DFT results

cubic CuPF6 (Fm-3m) by r2SCAN meta-GGA => nearest neighbours (P–F) 1.62 Å, nearest neighbours (Cu–F) 2.21 Å
tetragonal Li4PuO5 (I4/m) by r2SCAN meta-GGA => calculated band gap 0.95 eV
cubic Ba3Ir4Sn4 (I-43m) by r2SCAN meta-GGA => field gradient Vzz (Ba) -26.2 ×10²¹ V/m², field gradient's asymmetry (Ba) 0.00, quadrupole coupling size (Ba) 150 MHz, highest NQR line (Ba) 74.9 MHz, field gradient Vzz (Sn) -16.9 ×10²¹ V/m², field gradient's asymmetry (Sn) 0.00
monoclinic NaSeO2Br (P21/m) by r2SCAN meta-GGA => energy above hull 53 meV/atom, cohesive energy 3.22 eV/atom, density 3.90 g/cm³
cubic PuZn2 (Fd-3m) by r2SCAN meta-GGA => states at the Fermi level per eV per atom of its element (Pu 6d) 0.59, states at the Fermi level per eV per atom of its element (Pu 5f) 1.17, states at the Fermi level per eV per atom of its element (Zn 3d) 0.011
monoclinic La3Sc2S7 (Cm) by r2SCAN meta-GGA => elastic constant (C44) 28.0 GPa, elastic constant (C55) 40.1 GPa, elastic constant (C66) 53.5 GPa, elastic constant (C15) -7.1 GPa, elastic constant (C25) -2.9 GPa, elastic constant (C35) -0.8 GPa
monoclinic La4GaAsSe2 (P2/m) by r²SCAN+rVV10 => nearest neighbours (La–As) 3.04 Å, nearest neighbours (La–Ga) 3.06 Å, nearest neighbours (La–Se) 3.09 Å
orthorhombic NbPd5Pt6 (Immm) by r2SCAN meta-GGA => mean interband ε2 from 800 to 2500 nm 72
Rb2AuAs (Cmcm) by r²SCAN+rVV10 shifted to the HSE06 gap => refractive index at long wavelengths 2.60, electronic permittivity 6.73, refractive index at 589 nm 3.22, birefringence at long wavelengths 0.510, birefringence at 589 nm 0.790, onset of direct absorption at 1 per μm 2.07 eV
rhombohedral K2AgInF6 (R-3) by r2SCAN meta-GGA => energy above hull 14 meV/atom, cohesive energy 3.83 eV/atom, density 4.14 g/cm³
half-Heusler ScPdBi by r2SCAN meta-GGA => electrons per atom (filled shells, Bi 6p) 3.8, band centre from the valence band top (filled shells, Bi 6p) -3.38 eV
SrIn2UBr8 (P-1) by r²SCAN+U shifted to the HSE06 gap => refractive index at 589 nm (at 36° from a) 1.92, refractive index at 589 nm (at 6° from c) 1.99, refractive index at 589 nm (at 45° from b) 2.14
Y4NiSeS2 (P2/m) by r2SCAN meta-GGA => plasma frequency 2.75 eV, rms Fermi velocity 3.51 ×10⁵ m/s, resistivity times mean free path 24.4 ×10⁻¹⁶ Ω m², lowest plasma frequency 2.51 eV, highest plasma frequency 3.10 eV, resistivity times mean free path along best axis 20.0 ×10⁻¹⁶ Ω m²
monoclinic BiBSe3O9 (P21/c) by r2SCAN meta-GGA => electrons per atom (filled shells, Se 4p) 2.1, band centre from the valence band top (filled shells, Se 4p) -5.00 eV, electrons per atom (filled shells, O 2p) 4.8, band centre from the valence band top (filled shells, O 2p) -3.06 eV
rhombohedral Li4Dy3HoTe8 (R-3m) by r²SCAN+rVV10 => distance to the next valence band 0.00 eV
monoclinic Cu(HSeO3)2·2H2O (P21/c) by r²SCAN+rVV10 => bulk modulus 32 GPa